Simulation summary

At the B2GP-PLYP-D3(BJ)//ωB97X-D3(BJ) level, the gas-phase dissociative electron attachment e⁻ + SnCl2(OtBu) → SnCl(OtBu) + Cl⁻ (remark: not checked against measurements) shows a reaction threshold energy from thermochemistry at 0 K of -1.77 eV. According to B2GP-PLYP-D3(BJ)//ωB97X-D3(BJ), the gas-phase dissociative ionization e⁻ + ReMe4 → ReMe3 + CH3⁺ + 2 e⁻ (remark: not checked against measurements) has a reaction threshold energy from thermochemistry at 0 K of 12.49 eV. At the CCSD(T)//ωB97X-D3(BJ) level, the gas-phase dissociative ionization e⁻ + CH2C≡CH → C2H⁺ + CH2 + 2 e⁻ (parent molecule: propargyl radical) (remark: not checked against measurements) shows a reaction threshold energy from thermochemistry at 0 K of 17.78 eV. According to B2GP-PLYP-D3(BJ)//ωB97X-D3(BJ), the gas-phase dissociative electron attachment e⁻ + HfCp2H2 → HfCpH2⁻ + Cp (remark: not checked against measurements; a ground state's spin is unsure) has a reaction threshold energy from thermochemistry at 0 K of 4.65 eV.